DFT results

[DFT (r2SCAN)] RhIrMo2 (space group P4/mmm), (001) in-plane biaxial strain of +0.8%: strain along the (001) plane normal = -0.613 %
[DFT (r2SCAN)] copper indium selenide (space group P-4m2), (001) in-plane biaxial strain of +3%: strain along the (001) plane normal = -3.966 %
[DFT (r2SCAN)] TiCo2Pt (space group P4/mmm), -2.25% biaxial strain in the (001) plane (remark: doubtful): strain along the (001) plane normal = 2.545 %
[DFT (r2SCAN)] GaPt2TiSr (space group I-4m2), (001) in-plane biaxial strain of -1%: strain along the (001) plane normal = 1.068 %
[DFT (r2SCAN)] tetragonal scheelite BiVO4 (space group I41/a), +1% biaxial strain in the (001) plane: strain along the (001) plane normal = -1.075 %
[DFT (r2SCAN)] WGe2 (space group I4/mmm), +2% biaxial strain in the (001) plane: strain along the (001) plane normal = -0.811 %
[DFT (r2SCAN)] InSc2N3 (space group I4/mmm), (001) in-plane biaxial strain of +2.25%: strain along the (001) plane normal = -1.599 %
[DFT (r2SCAN)] Hf4RhIn (space group P4/mmm), -2.4% biaxial strain in the (001) plane: strain along the (001) plane normal = 4.218 %
[hybrid DFT (HSE06)] SnMnSr2O6 (space group I4/m), (001) in-plane biaxial strain of -2.4%: strain along the (001) plane normal = 1.911 %
[DFT (r2SCAN)] PbZnP2 (space group I-42d), (001) in-plane biaxial strain of +1%: strain along the (001) plane normal = -0.972 %
[DFT (r2SCAN)] AlBAs2 (space group P-4m2), (001) in-plane biaxial strain of +0.5%: strain along the (001) plane normal = -0.311 %
[hybrid DFT (HSE06)] ordered Mo0.25W0.75O3 (space group Pm), (001) in-plane biaxial strain of -0.8%: strain along the (001) plane normal = 0.850 %